Calculated properties

Sr$_{5}$PbTe$_{6}$ (P$\bar{3}$1m) by r2SCAN0 -> computed direct band gap 3.846 eV
Sc3CAs (Cmcm) by PET-OMat-S (machine-learned potential) (remark: without LO-TO splitting) -> highest phonon wavenumber at q = 0 (without LO–TO splitting) 515 1/cm
Tl2MgBr2Cl2 (I4/mmm) by PET-MAD-S 1.6 (machine-learned potential) -> C$_{44}$ 4.12 GPa, polycrystalline Poisson's ratio ν (Hill average) 0.337, polycrystalline longitudinal elastic wave velocity v$_{l}$ 2.656 km/s, aggregate shear-wave velocity V$_{S}$ 1.318 km/s, Debye temperature (elastic) 142.5 K
C$_{18}$H$_{14}$O$_{2}$Se$_{2}$ (P$\bar{1}$) by HSE06+D3(BJ) (remark: doubtful) -> average electron effective mass 1.16 m_e
Pd$_{9}$CuSn$_{2}$ (P4/mmm), +2% uniaxial strain along [110] by DFT (r2SCAN) -> lattice parameter along the a axis 4.034 Å, unit-cell parameter c 11.46 Å, D$_{calc}$ 11.21 g/cm3, mean nearest-neighbour (NN) spacing 2.756 Å, minimum first-shell distance around Sn 2.783 Å, longest Sn bond length in the first coordination shell 2.878 Å
tetragonal SrRuO$_{3}$ (I4/mcm), -1.2% biaxial strain in the (100) plane by DFT (r2SCAN) -> net magnetic moment μ 0.4 μ_B/atom; vs measured: unstrained SrRuO3 (orthorhombic): saturation moment per atom 0.28 μB (low temperature)
Co$_{8}$Pt (I4/mmm), +0.5% uniaxial strain along [110] by MEAM (force field) -> V/N 12 Å³/atom
C$_{10}$H$_{8}$BCl$_{2}$N$_{2}$ (P$\bar{1}$), at 2 GPa by rVV10 (remark: doubtful: the gap is so narrow that the bands may be crossed or inverted) -> computed energy gap 0.1 eV